{"compound": "Li2AgF3", "space_group": "P-3m1", "system": "at 6 GPa", "method": "LAK", "harmonic average of the effective mass of holes over crystal directions [mₑ]": 2.701, "median optical transition energy [eV]": 11.01}
{"compound": "CH7P7O4", "space_group": "Pc", "system": "-1% biaxial strain in the (100) plane", "method": "HISS", "remark": "doubtful", "harmonic average of the effective mass of holes over crystal directions [mₑ]": 1.496}
{"compound": "orthorhombic Bi1 In1 Pb2 S5", "space_group": "#36", "method": "r2SCAN", "harmonic average of the effective mass of holes over crystal directions [mₑ]": 0.592}
{"compound": "cubic Cs2 I6 Th1", "space_group": "#225", "method": "r2SCAN", "remark": "doubtful", "harmonic average of the effective mass of holes over crystal directions [mₑ]": 1.080}